Simulation summary

Calculations on cubic ErIr3B(111) (Pm-3m) with r2SCAN meta-GGA (remark: on (111), next to Er and Ir) yield a barrier to splitting adsorbed N2 in r2SCAN of 1.45 eV, a barrier to splitting gaseous N2 in r2SCAN of 0.78 eV, an energy of N2's fragments side by side in r2SCAN of -0.29 eV and a transition-state energy for splitting N2 in r2SCAN of 0.78 eV.
Calculations on cubic Co3IrSi8 (Pm-3m) with r2SCAN meta-GGA yield a bulk modulus of 201 GPa.
Calculations on triclinic MgNb7V7AsO32 (P1) with r2SCAN+U yield a magnetic moment of 0.00 μB/atom.
With r2SCAN meta-GGA, we obtain for Ba26LaO27 (Fm-3m) a volume of 21.1 Å³/atom.
With r2SCAN meta-GGA, we obtain for CaBi2O6 (P321) a volume of 14.3 Å³/atom.
With r2SCAN meta-GGA, we obtain for monoclinic Mg3Zn5Pt4O16(201) (Cm) (remark: may be polar) a surface energy of 1.69 J/m2.
With r2SCAN+rVV10, we obtain for monoclinic TlPbCdBr5 (P2_1/c) a volume of 32.1 Å³/atom.
With r2SCAN meta-GGA, we obtain for triclinic SrBi2B4O10 (P-1) a magnetic moment of 0.00 μB/atom.